Calculated properties

At the r²SCAN+rVV10 level, NbSe<sub>2</sub> in P6<sub>3</sub>/mmc shows a density of states within about 0.2 eV of the Fermi level of 0.881 states/eV per atom.
According to PBE0@PBE, Cd3S2Se in P3m1 (+1.5% biaxial strain in the (0001) plane) has a calculated band gap of 2.21 eV.
At the DFT (PBE) level, RbSrLaWO6 in F-43m shows a volume of 16.1 Å³/atom.
At the PBE+D4 level, RbLaAl<sub>2</sub>As<sub>2</sub> in Pm shows a calculated smallest direct gap of 0.197 eV.
According to MACE-MPA-0 (machine-learned potential), WMo<sub>2</sub>N<sub>3</sub> in P6<sub>3</sub>/mmc (pressurized to 5 GPa) has a volume of 9.8 Å³/atom.
According to MS2, RuAl in P213 has a density of states within about 0.2 eV of the Fermi level of 0.731 states/eV per atom.
According to rev-vdW-DF2, Ca<sub>3</sub>SnI<sub>8</sub> in P3m1 (constrained to the Pb<sub>3</sub>SnI<sub>8</sub> lattice) has a calculated band gap of 2.02 eV.
At the DFT (PBE) level, KMgLaWO<sub>6</sub> in F-43m shows an energy of formation of -2.62 eV/atom.
At the DFT-LDA level, LuTaO<sub>4</sub> in I-4m2 shows a hole mass (harmonic mean over directions) of 2.857 m_e, a shear modulus (Hill average) of 47.42 GPa, a Young's modulus (Hill average) of 131.4 GPa, an elastic constant C11 of 404.8 GPa and an elastic constant C12 of 102.8 GPa.
At the HSE06 hybrid DFT level, a sheet of LiBiBr4 (+1% biaxial strain in its plane) shows a calculated smallest direct gap of 3.522 eV.
At the DFT (PBEsol) level, RuNiGe<sub>2</sub> in Pmn2<sub>1</sub> (-2% biaxial strain parallel to (010)) shows an energy relative to the unstrained cell of 7.443 meV/atom and a mean in-plane stress, positive in tension of -3.961 GPa.
According to DFT (PBEsol), PtPdNi<sub>2</sub>Ge<sub>4</sub> in Pm has a volume of 14.6 Å³/atom.